[PBEsol ΔSCF on r2SCAN+rVV10 geometries] wurtzite ZnO(10-10) fluorinated to 11.9 F/nm², surface Zn atom (bonded to 3 F and O, and to F of the adsorbate; 1.2 Å below the adsorbate-free surface's top heavy atom) beside reacted NF3 (split into NO (with O from the slab, with no bond to the surface) and 3 × F (on Zn)), adsorption density 0.75 nm⁻² (remark: its lab check passed, but had no case like this; the surface is metastable, as it has a lower form; its calibration, in a metal, may not carry over; other products may be lower): Zn 2p3/2 core ionization energy (relative to the vacuum level of the surface with no adsorbate, calibrated using one experimental peak) = 1028.23 eV
[r2SCAN+rVV10] rutile TiO2 with 4 interstitial H and 1 Ti vacancy in 16 formula units, lowest arrangement found, stress-free, space group P1, the ideal rutile cell's axes a ≤ b (remark: not checked against measurements; the rutile cell can't hold a distortion that may lower it): a-axis length = 4.602 Å, b lattice parameter = 4.617 Å, cell parameter along the c axis = 2.949 Å, cell volume per formula unit = 31.33 Å3, largest cell-angle deviation Δθ_max from 90° = 0.4 °
[PBEsol on r2SCAN geometries] B on Ti's site in amorphous TiB2, mean over sites (remark: not checked against measurements; a learned potential made the glass; some hops don't start from their lowest state; some hops differ from the host atom's; only 2 sites gave a value; sites were chosen for an easy hop of the host's atom): binding energy to a neighboring Ti vacancy (positive = attractive) = 0.09 eV
[DD-PBE0] fluorine interstitial (F_i) in amorphous Ga-Zn oxide with Ga:Zn = 1:1, averaged over sites (remark: a learned potential made the glass; not checked against measurements; a lower hop is often missed; one hop doesn't show how mobile it is): lowest single-hop migration barrier of F, charge -1 = 1.08 eV
[r2SCAN+rVV10] polar orthorhombic (Pca21) HfO2 with Al on 6.25% of the cation sites and W on 3.12% of the cation sites, stress-free, one quasi-random Hf29Al2WO64 cell, uniform polarization reversal through the tetragonal structure (remark: not checked against measurements; the tetragonal structure is distorted): ferroelectric switching barrier = 46.1 meV per formula unit, E_reversed − E_initial (dopants fixed in place) = 9.8 meV per formula unit, half the switched polarization along c = 48.7 μC/cm²
[PBEsol on HSE06 geometries] hexagonal boron nitride, nitrogen–hydrogen defect pair (N_B–H_i), at the measured lattice, charge 0, spin 1/2, about Cs symmetry, nucleus: B with 3 N at 1.44 to 1.45 Å, 3.06 Å from the atom with the most spin, mean of 2 alike: a_iso(¹¹B) = -0.12 MHz, b(¹¹B) (A∥ = a + 2b) = 0.67 MHz, boron-11 quadrupole coupling constant (QCC) = 3.45 MHz, N↑ − N↓ in the atom's Voronoi cell = 0.001 electrons
[HSE06] wurtzite gallium(III) nitride (P63mc), lithium–manganese defect pair (Li_Ga–Mn_Ga), charge -2, spin 2, about Cs symmetry, nucleus: Ga with 4 N at 1.89 to 1.96 Å, 3.15 Å from the atom with the most spin, mean of 2 alike (remark: the isotropic part lacks core polarization): smallest-magnitude principal value of the ⁶⁹Ga hyperfine tensor = 31.2 MHz, ⁶⁹Ga A-tensor eigenvalue of intermediate magnitude = 32.2 MHz, gallium-69 hyperfine parameter along the principal axis of strongest coupling = 36.9 MHz
[rev-vdW-DF2//r2SCAN+rVV10] H-Si(110) surface, neutral Ga atom on Si's site, periodic cell with a 1.25 nm² cross section (remark: r2SCAN+rVV10 missed its lab check): segregation energy from the sixth atomic layer to the top atomic layer (negative if favourable) = 0.33 eV, segregation energy from the sixth atomic layer to the second atomic layer (negative if favourable) = 0.06 eV, segregation energy from the sixth atomic layer to the third atomic layer (negative if favourable) = 0.03 eV, segregation energy from the sixth atomic layer to the fourth atomic layer (negative if favourable) = -0.01 eV, segregation energy from the sixth atomic layer to the top atomic layer, with that site's H gone to the gas as ½ H2 (negative if favourable) = -0.12 eV
[HSE06] wurtzite AlN (P63mc), Hf on Al's site next to Mg on Al's site, in its lowest form at each charge (remark: not checked against measurements): hydrostatic strain-induced shift in formation energy for charge state q = 0 at ΔV/V = -1.5% = 244 meV, hydrostatic strain-induced shift in formation energy for charge state q = 0 at ΔV/V = +1.5% = -238 meV, change in defect formation energy at -2% biaxial strain in the (001) plane for charge state 0 = 649 meV, change in defect formation energy at +2% biaxial strain in the (001) plane for charge state 0 = -680 meV, strain-induced shift in formation energy for the lowest-energy defect orientation, uniaxial stress along [100], -1% strain, q = 0 = 111 meV, strain-induced shift in formation energy for the lowest-energy defect orientation, uniaxial stress along [100], +1% strain, q = 0 = -130 meV
[r2SCAN+rVV10] ZB AlN containing 4.17% zinc and 4.17% germanium (cation basis), relaxed lattice parameters and positions (zero stress), one Al44Zn2Ge2N48 SQS, no configurational averaging: volume per cation site = 20.96 Å3
[binary-encounter-Bethe (BEB) theory on G0W0 levels//ωB97X-D3(BJ)] gaseous Al(NMe2), name: (dimethylamido)aluminium (remark: this method missed its lab check): maximum total EI cross section = 12.3 Å²
[r2SCAN] non-crystalline In-Zn oxide of metal composition In:Zn = 1:2, Zn atom (bonded to 4 O; 3.66 Å from the defect) at an O vacancy with one H 4.2 Å away (charge -1; as H on metal; the missing O was bonded to 2 In and 2 Zn; the metals nearest to the vacant site are In at 1.6 Å, Zn at 2.0 Å, Zn at 2.5 Å, In at 3.1 Å and Zn at 3.3 Å) (remark: not checked against measurements; a learned potential made the glass; it may ionize in a larger cell; metals trap two of the electrons, and in HSE06 such forms are almost never as stable as charge +1; without the cell's charged background, about 0.2 eV higher per unit of positive charge; with the core hole its sign may differ): Zn 1s BE shift (initial state only) vs. mean Zn BE of the defect-free film = 0.01 eV, initial-state Zn 1s core-level binding energy shift relative to the same atom in the defect-free structure = 0.02 eV
[HISS] N on O's site near the interface of amorphous SiO2 on amorphous InGaZnO4, 0.8 Å into the amorphous InGaZnO4 from interface 1, at a site bonded to 1 Ga + 1 In + 1 Si (remark: one site in one model; includes a wider rearrangement of the stack; the same calculation in HSE06 missed its lab check): spacing of the (q/q−1) and (q+1/q) charge transition levels, U_eff = ε(q/q−1) − ε(q+1/q), at q = 0 = 0.68 eV
[r2SCAN ΔSCF on r2SCAN+rVV10 geometries] bare monoclinic HfO2(001), surface O atom (bonded to 2 Hf, and to Si of the adsorbate; level with the adsorbate-free surface's top heavy atom) beside reacted SiH3(NiPr2) (split into C6H16NSi (on Hf and O) and H (on Hf)), coverage 0.95 per nm² (remark: its lab check passed, but had no case like this; the surface is metastable, as it has a lower form; other products may be lower): O 1s core ionization energy (relative to the vacuum level of the surface with no adsorbate, calibrated using one experimental peak) = 537.14 eV, oxygen 1s core-electron binding energy shift (ΔCEBE) from the same level in the substrate = 1.09 eV, initial-state contribution to the substrate-referenced oxygen 1s binding-energy shift = 0.58 eV, core-hole screening contribution to the O 1s BE shift relative to the substrate signal = 0.51 eV
[LAK on r2SCAN geometries] amorphous oxide with a metal composition of In:Ga:Zn = 2:3:1, Zn atom (bonded to 4 O; 2.63 Å from the defect) at interstitial H (charge +1; as a hydroxyl; nearest metals Ga at 2.6 Å, Zn at 2.6 Å, In at 2.7 Å, In at 2.7 Å and In at 2.7 Å) (remark: such values missed their lab check; a learned potential made the glass; the structure isn't a minimum in HSE06; includes a lasting rearrangement of the glass; the sign means little, as η is near 1): ⁶⁷Zn NMR quadrupolar coupling parameter C_Q = -34.2 MHz
[rev-vdW-DF2//r2SCAN+rVV10] adsorbed NH2 on clean InAs(110), adsorbed as the whole molecule, 0.64 per square nanometre (remark: the same calculation in r2SCAN+rVV10 missed its lab check): adsorption energy (negative if bound) = -1.60 eV